Calculated properties

compound	space group	functional	shear modulus [GPa]	Young's modulus [GPa]
TiCd	P4/nmm	GGA-PBEsol	28	77